Computed values

## vasilite (Pd16S7)
r2SCAN results
highest mode slope: 4.1 cm-1/GPa
highest mode Gruneisen parameter: 1.52
least Gruneisen parameter of modes from 50 cm-1: -0.9
bulk modulus: 144 GPa

## Zn3Se2S (Cc), S 2p3/2 core level
HSE06 results
binding energy from the valence band top: 160.64 eV

## CuAlTeS (Cc), at 600 K
r2SCAN results
median free path (heat carriers): 90 nm
median speed (heat carriers): 2.5 km/s
median lifetime (heat carriers): 31 ps

## melilite-type Y2Be2GeO7
r2SCAN results
largest longitudinal e: 0.25 C/m²
largest longitudinal d: 1.5 pC/N
largest shear d: 3.0 pC/N
size of hydrostatic d: 0.0 pC/N
largest longitudinal g: 14.3 mV m/N
largest thickness coupling k2: 0.2 %